Relaxed structures from a DFT study of interstitial Be at the threading mixed (a+c) dislocation in AlN (P63mc)

They can include metastable forms and reference structures, such as a clean host or a free molecule. Learned potentials proposed many of the starting structures, and made any amorphous part.

The defect in the dipole's cell (Al336BeN336, charge +2), relaxed in r2SCAN:
673
Lattice="18.421 -18.8895 1.8583 18.7425 18.8895 -2.6399 0 0 9.9566" pbc="T T T"
N 13.534 11.788 -1.662
N 22.901 11.655 -1.542
Al 27.481 7.239 -1.422
N 16.711 11.743 -1.425
N 19.843 11.693 -1.406
Al 25.938 9.857 -1.277
N 21.582 14.374 -1.265
N 15.366 14.5 -1.284
N 18.519 14.409 -1.213
Al 26.061 4.583 -1.058
Al 24.433 7.21 -1.088
Al 13.495 9.917 -1.143
Al 15.112 7.189 -0.992
Al 22.881 9.871 -0.999
Al 24.471 12.523 -1.018
Al 23.03 4.522 -0.851
Al 18.264 7.206 -0.878
Al 21.369 7.199 -0.911
Al 16.666 9.908 -0.919
Al 19.799 9.888 -0.879
Al 15.157 12.649 -0.889
N 20.407 17.099 -0.949
N 17.327 17.158 -0.912
Al 27.89 2.037 -0.78
Al 16.833 4.508 -0.798
Al 19.955 4.515 -0.773
Al 18.331 12.593 -0.763
Al 21.426 12.568 -0.809
Al 24.83 1.864 -0.691
Al 34.5 0.989 -0.614
Al 31.415 1.228 -0.635
Al 18.672 1.817 -0.587
Al 21.755 1.822 -0.615
Al 29.551 -0.472 -0.507
Al 17.077 15.343 -0.54
Al 20.121 15.288 -0.547
Al 26.588 -0.753 -0.418
N 31.866 4.672 -0.323
Al 28.328 -3.334 -0.174
Al 18.942 18.021 -0.237
Al 9.443 0.454 -0.069
Al 33.409 3.704 -0.09
N 7.101 4.424 -0.011
Al 6.56 0.783 0.062
Al 3.506 0.873 0.077
Al 13.173 -3.684 0.225
N 28.96 4.659 0.305
N 8.84 7.121 0.302
Al 30.301 -6.236 0.364
Al 5.435 3.542 0.394
N 10.373 4.282 0.477
N 27.428 7.257 0.457
N 10.415 9.975 0.462
N 8.719 -4.668 0.627
Al 8.623 3.435 0.605
N 25.894 9.885 0.608
Al 11.764 -6.375 0.697
Al 30.532 3.923 0.702
Al 7.194 6.214 0.7
N 11.964 7.136 0.659
N 7.173 -7.276 0.786
N 26.045 4.561 0.822
N 24.41 7.212 0.798
N 13.533 9.947 0.784
Al 29.006 6.417 0.869
N 15.128 7.186 0.921
N 22.851 9.889 0.893
N 24.416 12.564 0.869
Al 10.254 -9.021 0.964
Al 10.274 -3.876 0.99
N 32.681 -1.539 0.988
N 13.675 4.417 0.964
N 23.039 4.508 1.041
Al 10.358 6.126 1.043
N 18.269 7.206 1.026
N 21.364 7.2 0.984
Al 27.468 9.013 1.03
N 16.669 9.921 0.992
N 19.783 9.903 1.021
N 15.189 12.687 1.041
N 27.948 1.958 1.105
N 16.853 4.492 1.109
N 19.971 4.504 1.127
N 18.31 12.623 1.142
N 21.384 12.599 1.088
Al 8.746 -6.415 1.196
N 5.832 -4.576 1.169
N 24.866 1.829 1.21
Al 11.924 8.975 1.207
N 34.523 1.049 1.292
N 31.458 1.347 1.26
N 12.501 1.615 1.326
N 15.602 1.764 1.309
N 18.696 1.8 1.315
N 21.783 1.803 1.285
Al 25.977 6.349 1.297
Be 29.559 -4.375 1.441
Al 32.619 -3.274 1.391
N 29.554 -0.53 1.359
Al 27.61 3.749 1.374
Al 13.553 6.252 1.425
Al 24.412 8.985 1.367
N 20.06 15.324 1.352
N 17.01 15.365 1.36
N 7.8 -1.967 1.499
N 20.505 -0.906 1.516
N 23.576 -0.893 1.492
N 26.625 -0.807 1.474
Al 12.16 3.437 1.541
Al 22.928 6.305 1.539
Al 15.107 8.982 1.486
Al 22.925 11.65 1.548
Al 13.711 11.655 1.479
N 4.738 -1.833 1.615
N 11.32 -1.328 1.629
N 14.347 -0.995 1.627
N 17.428 -0.919 1.557
Al 24.607 3.638 1.63
Al 16.722 6.3 1.605
Al 19.844 6.305 1.637
Al 18.241 8.998 1.601
Al 21.343 8.984 1.56
Al 16.758 11.7 1.641
N 22.326 -14.385 1.716
N 19.207 -14.341 1.733
Al 7.394 -3.749 1.728
N 19.222 -3.614 1.738
N 22.302 -3.613 1.71
N 28.375 -3.384 1.733
Al 34.324 -0.752 1.673
Al 15.319 3.578 1.717
Al 21.545 3.61 1.745
Al 19.86 11.677 1.674
N 18.889 18.056 1.66
N 25.389 -3.576 1.758
Al 31.306 -0.495 1.8
N 9.415 0.489 1.792
Al 18.449 3.608 1.772
N 33.382 3.779 1.781
Al 21.581 14.354 1.823
N 16.148 -14.277 1.887
N 20.929 -11.688 1.868
N 24.08 -11.731 1.926
N 19.422 -8.995 1.947
N 22.542 -9.02 1.922
N 17.831 -6.312 1.947
N 20.923 -6.318 1.858
N 24.039 -6.316 1.889
N 16.162 -3.636 1.851
Al 23.363 0.926 1.921
Al 26.47 1.023 1.866
Al 29.613 1.46 1.93
Al 15.478 14.439 1.854
Al 18.529 14.387 1.88
Al 18.852 -17.973 1.971
N 17.83 -11.649 1.966
N 25.69 -9.016 2.041
Al 4.418 -3.642 1.992
N 6.568 0.824 1.951
Al 14.125 0.831 2.005
N 3.523 0.9 1.975
Al 17.191 0.895 1.983
Al 20.273 0.906 1.963
N 16.335 -8.985 2.118
N 27.173 -6.222 2.052
N 13.146 -3.759 2.091
Al 28.239 -1.58 2.135
Al 33.052 2.002 2.054
Al 20.4 17.078 2.132
Al 20.735 -15.292 2.223
N 14.762 -11.614 2.234
N 14.771 -6.345 2.171
Al 19 -1.803 2.195
Al 22.074 -1.795 2.163
Al 25.153 -1.742 2.161
Al 11.174 0.522 2.176
Al 17.342 17.137 2.173
Al 17.664 -15.254 2.304
N 30.247 -5.776 2.332
Al 15.938 -1.827 2.273
Al 9.493 -1.494 2.335
Al 6.358 -1.014 2.285
N 5.459 3.579 2.301
Al 19.37 -12.58 2.45
Al 22.471 -12.615 2.423
N 13.262 -8.976 2.435
Al 17.723 -4.51 2.439
Al 20.781 -4.508 2.359
Al 23.87 -4.494 2.372
Al 12.897 -1.97 2.389
Al 3.266 -0.919 2.353
Al 20.973 -9.904 2.502
Al 24.094 -9.929 2.544
Al 19.389 -7.203 2.51
Al 22.482 -7.214 2.476
Al 26.982 -4.379 2.495
N 8.646 3.447 2.499
N 30.399 3.679 2.467
Al 16.314 -12.537 2.635
Al 17.892 -9.881 2.609
Al 25.61 -7.19 2.571
N 11.711 -6.343 2.576
Al 14.71 -4.555 2.641
N 7.226 6.234 2.608
N 11.721 -11.6 2.651
Al 27.235 -9.93 2.744
Al 16.334 -7.207 2.679
Al 8.201 1.598 2.655
Al 5.123 1.748 2.666
Al 2.046 1.808 2.676
N 28.953 6.359 2.749
N 10.202 -8.997 2.845
Al 28.741 -7.05 2.834
N 10.144 -3.655 2.761
Al 31.949 4.596 2.792
Al 14.834 -9.857 2.866
N 27.422 8.98 2.913
Al 13.292 -12.479 3.022
Al 13.291 -7.21 2.997
N 10.418 6.133 2.964
N 8.689 -6.36 3.074
Al 11.702 -4.554 3.093
Al 7.103 4.379 3.05
N 11.979 8.968 3.12
N 32.407 -3.4 3.19
N 27.52 3.659 3.242
N 25.927 6.309 3.183
Al 11.785 -9.853 3.251
N 13.583 6.248 3.335
N 24.372 8.966 3.255
N 13.57 11.779 3.335
Al 10.262 -7.248 3.44
N 12.138 3.455 3.431
Al 29.075 4.621 3.421
N 22.889 6.279 3.433
Al 8.804 7.088 3.359
N 15.104 9.014 3.391
N 22.901 11.656 3.436
Al 30.979 -4.49 3.48
N 24.55 3.589 3.521
N 16.714 6.299 3.509
N 19.817 6.293 3.536
N 18.228 9.009 3.502
N 21.318 8.981 3.455
Al 10.375 9.906 3.507
N 16.728 11.737 3.544
N 7.289 -3.66 3.593
N 34.277 -0.753 3.563
N 15.297 3.564 3.623
N 21.501 3.579 3.643
Al 10.409 4.291 3.558
Al 27.481 7.239 3.556
N 19.845 11.695 3.572
Al 8.842 -4.624 3.746
N 31.32 -0.562 3.669
N 18.416 3.587 3.675
Al 11.942 7.113 3.719
Al 25.938 9.857 3.702
N 21.575 14.376 3.717
N 15.366 14.489 3.732
N 23.326 0.881 3.822
N 26.442 0.947 3.769
N 29.56 1.317 3.817
N 18.5 14.416 3.779
N 18.868 -17.945 3.872
Al 7.225 -7.257 3.885
N 4.343 -3.595 3.883
N 14.099 0.799 3.9
N 17.158 0.864 3.882
N 20.236 0.873 3.863
N 33.037 2.038 3.937
Al 26.063 4.579 3.921
Al 24.434 7.208 3.89
Al 13.505 9.889 3.871
N 28.277 -1.723 4.05
Al 13.651 4.447 4.026
Al 15.117 7.184 3.993
Al 22.882 9.871 3.98
Al 24.47 12.523 3.961
N 20.405 17.099 4.032
N 20.752 -15.266 4.125
N 18.967 -1.837 4.093
N 22.054 -1.831 4.064
N 25.156 -1.796 4.063
Al 32.706 -1.587 4.107
N 11.155 0.554 4.05
Al 23.033 4.518 4.127
Al 18.266 7.204 4.102
Al 21.371 7.198 4.068
Al 16.673 9.904 4.067
Al 19.801 9.889 4.101
Al 15.195 12.644 4.133
N 17.324 17.15 4.072
N 17.669 -15.222 4.2
N 15.899 -1.865 4.168
N 9.433 -1.38 4.236
N 6.296 -0.957 4.188
Al 27.902 2.026 4.207
Al 16.835 4.506 4.181
Al 19.957 4.514 4.205
Al 18.334 12.595 4.225
Al 21.426 12.569 4.172
N 19.369 -12.56 4.346
N 22.486 -12.591 4.325
Al 5.851 -4.597 4.269
N 17.686 -4.538 4.332
N 20.768 -4.531 4.258
N 23.9 -4.519 4.278
N 12.878 -2.025 4.267
N 3.206 -0.873 4.253
Al 24.844 1.851 4.289
N 20.972 -9.895 4.402
N 19.37 -7.211 4.406
N 22.489 -7.219 4.38
N 27.122 -4.434 4.421
Al 34.519 1.004 4.378
Al 31.422 1.23 4.351
Al 12.503 1.674 4.398
Al 15.587 1.789 4.384
Al 18.676 1.816 4.392
Al 21.763 1.819 4.363
Al 20.106 15.289 4.436
N 16.295 -12.515 4.522
N 17.872 -9.875 4.5
N 24.114 -9.919 4.452
N 25.657 -7.199 4.485
N 14.649 -4.591 4.525
Al 29.581 -0.502 4.456
N 8.149 1.666 4.545
Al 17.015 15.339 4.459
Al 17.394 -17.024 4.598
N 16.293 -7.221 4.567
Al 7.75 -2.042 4.6
Al 17.413 -0.897 4.636
Al 20.489 -0.889 4.594
Al 23.57 -0.874 4.573
Al 26.652 -0.808 4.556
N 1.998 1.847 4.575
N 5.079 1.795 4.564
N 27.278 -9.94 4.656
Al 4.716 -1.864 4.695
Al 11.293 -1.211 4.726
Al 14.335 -0.955 4.704
N 31.866 4.675 4.655
Al 18.931 18.017 4.744
Al 19.249 -14.366 4.816
Al 22.349 -14.412 4.79
N 14.793 -9.868 4.752
N 28.868 -7.104 4.752
Al 19.213 -3.597 4.817
Al 22.298 -3.596 4.785
Al 25.418 -3.551 4.831
N 13.24 -12.514 4.9
Al 20.943 -11.697 4.947
N 13.233 -7.24 4.881
Al 20.916 -6.305 4.936
Al 16.163 -3.611 4.937
Al 9.445 0.454 4.909
Al 33.41 3.709 4.888
Al 16.21 -14.307 4.98
Al 24.071 -11.745 4.995
Al 19.432 -8.991 5.029
Al 22.533 -9.017 4.996
Al 17.837 -6.298 5.03
Al 24.029 -6.303 4.964
N 11.616 -4.636 4.96
Al 6.562 0.783 5.04
N 7.099 4.418 4.965
Al 17.865 -11.659 5.053
N 11.736 -9.882 5.132
Al 25.664 -9.025 5.11
Al 27.177 -6.244 5.131
Al 28.635 -3.45 5.072
Al 3.511 0.873 5.056
Al 16.362 -8.981 5.207
N 30.506 -4.318 5.192
Al 13.174 -3.684 5.203
Al 14.815 -11.634 5.328
N 10.202 -7.281 5.319
Al 14.793 -6.324 5.266
N 28.956 4.661 5.282
N 8.833 7.102 5.275
Al 5.434 3.541 5.372
N 27.427 7.258 5.435
N 10.399 9.905 5.421
Al 13.306 -8.986 5.529
N 10.373 4.275 5.454
Al 30.361 -6.207 5.636
N 8.719 -4.668 5.606
Al 8.622 3.431 5.582
N 11.964 7.119 5.637
N 25.893 9.886 5.586
Al 11.764 -6.374 5.675
Al 30.53 3.934 5.682
Al 7.19 6.205 5.676
Al 11.781 -11.625 5.75
N 7.173 -7.276 5.765
N 26.046 4.56 5.8
Al 29.004 6.419 5.848
N 24.409 7.212 5.777
N 13.525 9.93 5.773
N 24.413 12.564 5.847
Al 10.253 -9.02 5.943
N 13.676 4.414 5.943
N 15.128 7.189 5.903
N 22.85 9.89 5.871
Al 10.274 -3.876 5.969
N 32.662 -1.605 5.986
N 23.04 4.507 6.019
Al 10.356 6.118 6.02
N 18.27 7.207 6.005
N 21.364 7.2 5.963
Al 27.467 9.014 6.009
N 16.668 9.922 5.972
N 19.782 9.904 5.999
N 15.165 12.656 6.026
N 5.829 -4.576 6.149
N 27.953 1.956 6.088
N 16.853 4.493 6.088
N 19.971 4.504 6.105
N 18.295 12.616 6.125
N 21.378 12.598 6.067
Al 8.746 -6.415 6.175
Al 32.294 -3.417 6.209
N 31.461 1.329 6.243
N 24.87 1.825 6.186
Al 11.924 8.956 6.186
N 29.558 -0.543 6.325
N 34.519 1.024 6.279
N 12.502 1.614 6.305
N 15.603 1.763 6.287
N 18.697 1.8 6.294
N 21.786 1.802 6.263
Al 25.977 6.349 6.275
Al 24.411 8.985 6.346
N 20.031 15.321 6.332
N 26.649 -0.833 6.445
Al 27.61 3.748 6.353
Al 13.554 6.25 6.403
Al 13.542 11.746 6.364
N 16.919 15.349 6.353
N 17.346 -16.992 6.495
N 7.799 -1.967 6.478
N 17.43 -0.918 6.535
N 20.51 -0.907 6.493
N 23.588 -0.897 6.471
Al 12.159 3.436 6.519
Al 22.928 6.304 6.517
Al 15.091 9.002 6.462
Al 21.341 8.985 6.538
Al 22.921 11.651 6.526
N 4.737 -1.833 6.595
N 11.32 -1.329 6.607
N 14.348 -0.995 6.605
Al 24.608 3.635 6.606
Al 16.72 6.304 6.583
Al 19.843 6.305 6.615
Al 18.236 9.002 6.578
Al 16.72 11.71 6.622
N 18.864 18.049 6.64
N 22.326 -14.386 6.693
N 19.209 -14.338 6.711
Al 7.392 -3.748 6.707
N 19.227 -3.614 6.715
N 22.316 -3.615 6.685
N 25.432 -3.587 6.725
Al 34.291 -0.793 6.654
Al 15.32 3.577 6.695
Al 21.546 3.61 6.722
Al 19.849 11.679 6.652
Al 15.273 14.45 6.74
N 20.929 -11.687 6.846
N 20.926 -6.318 6.836
N 16.164 -3.635 6.829
Al 31.306 -0.519 6.781
N 9.415 0.488 6.77
Al 26.473 1.009 6.831
Al 18.45 3.609 6.75
N 33.384 3.773 6.757
Al 18.474 14.387 6.842
Al 21.563 14.355 6.799
N 16.15 -14.275 6.866
N 24.077 -11.735 6.903
N 17.83 -11.648 6.945
N 19.423 -8.994 6.925
N 22.542 -9.021 6.899
N 17.833 -6.311 6.925
N 24.05 -6.321 6.868
N 6.568 0.823 6.929
Al 20.275 0.906 6.94
Al 23.365 0.923 6.897
Al 29.615 1.446 6.904
Al 18.862 -17.969 6.952
N 25.686 -9.031 7.019
N 27.203 -6.281 7.033
Al 4.414 -3.642 6.972
N 28.615 -3.479 6.987
Al 14.125 0.831 6.983
N 3.523 0.899 6.954
Al 17.192 0.895 6.961
Al 33.052 1.993 7.029
N 16.335 -8.984 7.096
N 14.771 -6.344 7.149
N 13.147 -3.759 7.069
Al 22.079 -1.797 7.138
Al 25.165 -1.752 7.136
Al 28.258 -1.592 7.129
Al 17.301 17.125 7.137
Al 20.382 17.076 7.106
Al 20.737 -15.291 7.201
N 14.763 -11.612 7.212
Al 19.003 -1.803 7.172
Al 11.174 0.521 7.155
Al 17.668 -15.25 7.285
Al 20.787 -4.508 7.335
Al 23.885 -4.496 7.343
Al 15.939 -1.827 7.25
Al 9.493 -1.493 7.313
Al 6.356 -1.014 7.264
Al 3.263 -0.92 7.333
N 5.458 3.577 7.279
Al 19.37 -12.579 7.428
Al 22.47 -12.616 7.401
N 13.262 -8.976 7.413
Al 17.725 -4.509 7.417
Al 27.015 -4.432 7.441
Al 12.897 -1.97 7.367
N 30.402 3.683 7.442
Al 20.973 -9.904 7.48
Al 24.09 -9.934 7.523
Al 19.391 -7.202 7.488
Al 22.485 -7.214 7.454
N 30.39 -6.196 7.522
N 8.645 3.446 7.476
Al 16.314 -12.535 7.614
N 11.72 -11.599 7.63
Al 17.892 -9.88 7.587
Al 25.613 -7.206 7.551
N 11.711 -6.343 7.554
Al 14.711 -4.555 7.619
Al 8.201 1.597 7.633
Al 5.122 1.747 7.644
N 7.221 6.228 7.586
Al 27.227 -9.96 7.717
Al 16.335 -7.206 7.657
N 10.143 -3.655 7.74
Al 2.044 1.806 7.655
N 28.954 6.36 7.727
Al 14.834 -9.856 7.845
N 10.201 -8.996 7.823
Al 28.742 -7.166 7.838
Al 31.953 4.593 7.77
N 10.414 6.13 7.943
N 27.422 8.981 7.891
Al 13.292 -12.477 8
Al 13.291 -7.21 7.976
Al 30.314 -4.319 8.008
Al 7.102 4.376 8.029
N 8.687 -6.359 8.053
Al 11.702 -4.554 8.071
N 32.12 -3.491 8.076
N 11.962 8.966 8.106
Al 11.784 -9.852 8.23
N 27.518 3.669 8.219
N 25.926 6.312 8.161
N 24.372 8.967 8.234
N 13.58 6.247 8.314
Al 8.797 7.082 8.339
Al 10.262 -7.247 8.419
N 12.137 3.454 8.41
Al 29.078 4.622 8.4
N 22.887 6.281 8.411
N 15.094 9.021 8.373
N 21.317 8.981 8.434
N 34.223 -0.782 8.54
N 24.545 3.596 8.497
Al 10.408 4.29 8.537
N 16.711 6.301 8.487
N 19.815 6.294 8.514
N 18.223 9.012 8.481
Al 10.345 9.883 8.501
N 7.285 -3.66 8.572
N 15.296 3.564 8.601
N 21.498 3.581 8.621
Al 8.839 -4.624 8.724
N 31.281 -0.562 8.655
N 26.418 0.972 8.734
N 18.414 3.588 8.653
Al 11.94 7.114 8.697
N 20.231 0.874 8.841
N 23.316 0.886 8.799
N 29.551 1.334 8.793
N 18.868 -17.949 8.852
Al 7.223 -7.256 8.863
N 4.333 -3.595 8.862
N 14.097 0.799 8.878
N 17.155 0.864 8.86
N 33.029 2.037 8.911
N 22.037 -1.83 9.039
N 25.124 -1.788 9.039
Al 32.623 -1.668 9.019
N 28.188 -1.608 9.008
N 11.153 0.555 9.029
Al 13.65 4.447 9.004
N 20.751 -15.268 9.103
N 15.896 -1.866 9.146
N 18.96 -1.837 9.07
N 17.668 -15.228 9.179
Al 5.845 -4.596 9.247
N 20.749 -4.533 9.233
N 23.842 -4.523 9.247
N 12.876 -2.025 9.245
N 9.431 -1.379 9.214
N 6.291 -0.957 9.166
N 3.195 -0.875 9.232
N 19.368 -12.562 9.324
N 22.483 -12.593 9.304
N 17.679 -4.539 9.309
N 26.928 -4.46 9.327
N 20.967 -9.898 9.38
N 24.105 -9.926 9.43
N 19.364 -7.214 9.384
N 22.473 -7.225 9.356
Al 12.502 1.674 9.376
Al 15.585 1.789 9.362
N 16.294 -12.518 9.5
N 17.87 -9.877 9.479
N 16.29 -7.222 9.546
N 25.619 -7.214 9.462
N 14.647 -4.592 9.503
Al 23.546 -0.868 9.55
N 8.147 1.667 9.524
N 5.076 1.796 9.543
Al 17.388 -17.033 9.577
N 27.259 -9.962 9.636
Al 7.747 -2.041 9.578
Al 17.409 -0.896 9.614
Al 20.479 -0.887 9.572
N 1.992 1.845 9.553
N 14.792 -9.869 9.73
N 28.756 -7.189 9.745
Al 4.709 -1.864 9.673
Al 11.291 -1.211 9.703
Al 14.333 -0.955 9.682
Al 19.247 -14.369 9.794
Al 22.348 -14.414 9.768
N 29.973 -4.408 9.848
Al 19.202 -3.597 9.796
Al 22.268 -3.595 9.763
Al 25.333 -3.552 9.804
N 13.242 -12.516 9.878
Al 20.941 -11.7 9.925
N 13.232 -7.24 9.859
Al 20.907 -6.306 9.914
Al 24.006 -6.305 9.938
N 11.615 -4.636 9.938
Al 16.159 -3.61 9.915
Al 16.21 -14.311 9.958
Al 17.864 -11.661 10.031
Al 24.068 -11.749 9.973
Al 19.429 -8.993 10.007
Al 22.528 -9.02 9.974
Al 17.833 -6.299 10.009
N 11.736 -9.882 10.111
Al 25.653 -9.031 10.086
Al 27.116 -6.236 10.094
Al 16.361 -8.982 10.186
Al 14.791 -6.324 10.244
Al 14.816 -11.635 10.306
N 10.202 -7.282 10.297
Al 13.306 -8.987 10.508
Al 11.782 -11.625 10.728
N 17.335 -17 11.472
